crystal	space group	case	functional	remark	result
η-Fe₅Si₃	-	Pt_Fe (15-fold site), site fraction 1/20	r²SCAN	-	substitution energy E_sub -0.88 eV
UAl4	Imma	(100) surface, 6.5 Å film	GGA-PBEsol	not the ground state	vacuum work function 3.76 eV